Computed values

formula, symmetry, case, method, remark, result
Ba3 Hf2 O7, No. 139, Hf vacancy, r2SCAN with HSE06 band edges, -, emission width at 300 K (electron capture at charge -3) 0.53 eV
columbite magnesium niobate, -, "O vacancy, 8d site (0.08, 0.12, 0.59)", DD-RSH-CAM, further charges may be stable, emission width at 300 K (hole capture at charge +1) 0.79 eV